Fm-3m Co2MnAl(100) on I4/mmm NbPd3(001) by r2SCAN+rVV10 -> interface separation energy 5.89 J m⁻², shortest nearest-neighbor distance across the interface 2.56 angstrom, Φ(Co₂MnAl) − Φ(NbPd₃) -0.447 eV
film of Ibam SiSe₂(100) on P2₁2₁2₁ BaGeO₃(001) by r2SCAN+rVV10 -> interface separation energy 0.207 J m⁻², shortest nearest-neighbor distance across the interface 3.06 angstrom, potential step due to the interface dipole 0.185 eV
film of F4̄3m ZnSe(110) on I4/mmm Ba₄Sb₂O(001) by r2SCAN+rVV10 -> interface separation energy 0.498 J m⁻², shortest nearest-neighbor distance across the interface 2.52 angstrom, potential step due to the interface dipole 1.48 eV
I4/mmm Cs2HgO2(001) on P4/nmm BaHCl(001), fit 2 by r2SCAN+rVV10 -> interface separation energy 0.159 J m⁻², shortest nearest-neighbor distance across the interface 3.51 angstrom, potential step due to the interface dipole -0.518 eV